First-principles data

Formula	Case	Method	Remark	Result
amorphous WO3 surface bearing 4.1 OH groups per square nanometer, a model of the native oxide on W metal	MoCl5 adsorbed on a full inhibitor layer of butanethiol (bound by BuSH + OH* → C4H9S* + H2O; 4.1 per nm²), less one molecule per cell,, cell footprint 1.46 nm²	r2SCAN+rVV10	one patch of a glass that a learned potential made	minimum Mo(molecule)–O(surface) distance 2.13 Å; Δz of the precursor's Mo from the undisturbed layer's top heavy atom, positive above it -2.1 Å; q_Bader of the adsorbed molecule -0.11 e
amorphous Ta2O5 with 4.7 OH per nm²	MoCl5 adsorbed, 1.27 nm² cell	r2SCAN+rVV10	includes a surface proton's move; one patch of a glass that a learned potential made; the slab has a lower form	minimum Mo(molecule)–O(surface) distance 1.81 Å; minimum Cl(molecule)–H(surface) distance 1.95 Å; largest Mo-Cl bond stretch on adsorption 10 %; q_Bader of the adsorbed molecule -0.46 e
a-SiO2 with an OH site density of 4.1 sites/nm²	MoO2Cl2 adsorbed on a full inhibitor layer of 2,2,6,6-tetramethyl-3,5-heptanedione (enol) (bound by Hthd + OH* → C11H19O2* + H2O; 1.4 per nm²), cell footprint 1.45 nm²	r2SCAN+rVV10	one patch of a glass that a learned potential made; the reference layer relaxed to a lower form; the slab has a lower form	minimum Mo(molecule)–O(surface) distance 2.31 Å; Δz of the precursor's Mo from the undisturbed layer's top heavy atom, positive above it -2.3 Å; q_Bader of the adsorbed molecule -0.09 e
w-CoO(0001) with a bridging OH density of 5.7 × 10¹⁴ cm⁻² (Co native oxide model)	MoF6 adsorbed, cell footprint 1.40 nm²	r2SCAN+rVV10	includes a rearrangement of the surface	minimum Mo(molecule)–O(surface) distance 1.75 Å; minimum F(molecule)–Co(surface) distance 1.94 Å; minimum F(molecule)–H(surface) distance 1.62 Å; largest Mo-F bond stretch on adsorption 16 %; q_Bader of the adsorbed molecule -0.84 e
amorphous MoO3 with 4.1 × 10¹⁴ OH/cm² (model of Mo native oxide)	MoOF4 adsorbed, cell footprint 1.46 nm²	r2SCAN+rVV10	one patch of a glass that a learned potential made	minimum Mo(molecule)–O(surface) distance 2.29 Å; minimum F(molecule)–H(surface) distance 1.74 Å; largest Mo-F bond stretch on adsorption 4 %; q_Bader of the adsorbed molecule -0.05 e
bare amorphous Al2O3	MoCl5 adsorbed on a full inhibitor layer of (dimethylamino)trimethylsilane (bound by SiMe3(NMe2) → SiC4H12N* + CH3*; 0.9 per nm²), 1.11 nm² cell	r2SCAN+rVV10	one patch of a glass that a learned potential made	minimum Mo(molecule)–O(surface) distance 2.16 Å; Δz of the precursor's Mo from the undisturbed layer's top heavy atom, positive above it -1.2 Å; q_Bader of the adsorbed molecule -0.24 e
hydroxylated monoclinic ZrO2(-111) with 4.5 bridging OH nm⁻²	MoO2Cl2 adsorbed on a full inhibitor layer of butylphosphonic acid (bound by BuPO3H2 + OH* → PC4H10O3* + H2O; 4.5 per nm²), less one molecule per cell,, cell footprint 1.33 nm²	r2SCAN+rVV10	the reference layer relaxed to a lower form	minimum Mo(molecule)–O(surface) distance 1.97 Å; minimum O(molecule)–Zr(surface) distance 2.36 Å; Δz of the precursor's Mo from the undisturbed layer's top heavy atom, positive above it -5.4 Å; q_Bader of the adsorbed molecule -0.29 e
amorphous HfO2 with 6.7 OH per nm²	MoCl5 adsorbed, 1.19 nm² cell	r2SCAN+rVV10	includes a rearrangement of the surface; one patch of a glass that a learned potential made	minimum Mo(molecule)–O(surface) distance 1.77 Å; minimum Cl(molecule)–Hf(surface) distance 2.70 Å; minimum Cl(molecule)–H(surface) distance 2.26 Å; largest Mo-Cl bond stretch on adsorption 14 %; q_Bader of the adsorbed molecule -0.58 e